| Compound | System | Method | Remark | Transition-state energy (relative to the separated reactants) [eV] | Shift of the transition-state energy by the inhibitor (inhibited less uninhibited surface, each at its best site) [eV] |
|---|---|---|---|---|---|
| amorphous HfO2 with 6.7 OH per nm² | reaction Hf(NO3)4 → Hf(NO3)3* + NO3* at a full inhibitor layer of aniline (bound by aniline + OH* → C6H6N* + H2O; 4.2 per nm²), 1.19 nm² cell | HSE06-D3(BJ)//r2SCAN+rVV10 | not checked against measurements; a higher saddle may lie on the way; from a constrained structure, not a true saddle; one patch of a glass that a learned potential made | 2.53 | 4.81 |